BaGeSi (space group P2<sub>1</sub>3) / DFT (r2SCAN) / gap slope with pressure -3.5 meV/GPa / computed gap slope with log volume 0.18 eV / computed least direct gap slope with log volume 0.20 eV / hydrostatic bulk modulus 51.3 GPa
Ge<sub>3</sub>SCl<sub>4</sub> (space group Cc) / r2SCAN+rVV10 shifted to the HSE06 gap / onset of direct absorption at 1 per μm 3.66 eV / computed onset above band gap 0.08 eV / onset of direct absorption at 10 per μm 3.72 eV / direct absorption at 589 nm 0.00 per μm / efficiency of an ideal solar cell 0.5 μm thick by direct absorption 0.7 %
Hf<sub>2</sub>Li<sub>6</sub>O<sub>7</sub> (space group C2/c) / DFT (r2SCAN) / computed band gap 4.83 eV
Ce<sub>3</sub>KS<sub>6</sub> (space group P2<sub>1</sub>/m) / r2SCAN+rVV10 / formation energy -2.08 eV per atom
GaFe<sub>5</sub>P (space group P4/mmm) / DFT (r2SCAN) / mean Bader basin volume (Fe) 11.6 Å³ / mean Bader basin volume (Ga) 13.1 Å³ / mean Bader basin volume (P) 15.5 Å³
NH4GaBP2O8(OH) (space group P21/c) / DFT (r2SCAN) / bulk modulus 53 GPa
RbSrBeBr5 (space group C2/c) / r2SCAN+rVV10 / hole mass (at 15° from the normal to the bc plane) 2.3 m_e / hole mass (at 15° from c) 7.1 m_e / hole mass (along b) 12 m_e
Al<sub>2</sub>Cu<sub>5</sub>Si (space group I4/mmm) / DFT (r2SCAN) / volume 12.4 Å³ per atom
ZnCaSrSbAs (space group Cmc2<sub>1</sub>) / r2SCAN+rVV10 / field gradient Vzz (Sb) -19.2 ×10²¹ V/m² / field gradient's asymmetry (Sb) 0.73 / quadrupole coupling size (Sb) 252 MHz / highest NQR line (Sb) 69.7 MHz / field gradient Vzz (As) -12.7 ×10²¹ V/m² / field gradient's asymmetry (As) 0.67
Cs<sub>2</sub>Ca<sub>3</sub>S<sub>4</sub>O<sub>16</sub> (space group P2<sub>1</sub>/c) / r2SCAN shifted to the HSE06 gap / onset of direct absorption at 1 per μm 8.22 eV / computed onset above band gap 1.01 eV / onset of direct absorption at 10 per μm 8.73 eV / direct absorption at 589 nm 0.00 per μm / efficiency of an ideal solar cell 0.5 μm thick by direct absorption 0.0 %
La<sub>4</sub>As<sub>2</sub>SeS (space group Imma) / r2SCAN+rVV10 / permittivity at 633 nm (ε1) 5.5 / permittivity at 633 nm (ε2) 1.2
WTe<sub>3</sub>O<sub>12</sub> (space group P-1) / DFT (r2SCAN) / distance to the next valence band 0.00 eV
ZrScCS (space group P6<sub>3</sub>mc) / DFT (r2SCAN) / interband ε2 (0.5 eV) 0.04 / interband ε2 (0.75 eV) 0.16 / interband ε2 (1 eV) 0.91 / interband ε2 (1.25 eV) 3.5 / interband ε2 (1.5 eV) 5.8 / interband ε2 (2 eV) 7.3
Mg3FeCl8 (space group C2/m) / r2SCAN+U+rVV10 shifted to the HSE06 gap / refractive index at long wavelengths 1.75 / electronic permittivity 3.06 / refractive index at 589 nm 1.77 / birefringence at long wavelengths 0.038 / birefringence at 589 nm 0.041 / Abbe number 46
Rh2AuAl3 (space group P4/mmm) / DFT (r2SCAN) / electrons per atom (filled shells, Rh 4d) 8.5 / band centre from the Fermi level (filled shells, Rh 4d) -3.43 eV / electrons per atom (filled shells, Au 5d) 9.6 / band centre from the Fermi level (filled shells, Au 5d) -5.96 eV / electrons per atom (filled shells, Al 3p) 2.2 / band centre from the Fermi level (filled shells, Al 3p) -4.87 eV
C<sub>4</sub>H<sub>5</sub>LiO<sub>6</sub> (lithium hydrogen tartrate) (space group P2<sub>1</sub>) / r2SCAN+rVV10 shifted to the HSE06 gap / onset of direct absorption at 1 per μm 6.40 eV / computed onset above band gap 0.07 eV / onset of direct absorption at 10 per μm 6.46 eV / direct absorption at 589 nm 0.00 per μm / efficiency of an ideal solar cell 0.5 μm thick by direct absorption 0.0 %
TiZrCa<sub>2</sub>As<sub>4</sub> (space group P2/m) / DFT (r2SCAN) / elastic constant (C11) 139 GPa / elastic constant (C12) 38.9 GPa / elastic constant (C13) 51.4 GPa / elastic constant (C22) 141 GPa / elastic constant (C23) 51.7 GPa / elastic constant (C33) 130 GPa
Ag3VO4 (space group C2/c) / r2SCAN shifted to the HSE06 gap / refractive index at long wavelengths 2.35 / electronic permittivity 5.51 / refractive index at 589 nm 2.52 / birefringence at long wavelengths 0.086 / birefringence at 589 nm 0.137 / onset of direct absorption at 1 per μm 2.64 eV
Ga<sub>4</sub>InAg<sub>3</sub>Ba<sub>2</sub> (space group P-4m2) / DFT (r2SCAN) / bulk modulus 54 GPa
SnInLa<sub>2</sub> (space group Imma) / DFT (r2SCAN) / magnetic moment 0.00 μB per atom
LaPt3Al5 (space group Pnma) / DFT (r2SCAN) / computed band gap 0.00 eV
La4Ni3In16 (space group P4/mmm) / DFT (r2SCAN) / formation energy -0.47 eV per atom
AgTi<sub>2</sub>N (space group R-3m) / DFT (r2SCAN) / states at the Fermi level 0.28 per eV per atom
Fe5As (space group Cmmm) / DFT (r2SCAN) / states at the Fermi level per eV per atom of its element (Fe 3d) 0.64 / states at the Fermi level per eV per atom of its element (As 4s) 0.034 / states at the Fermi level per eV per atom of its element (As 4p) 0.31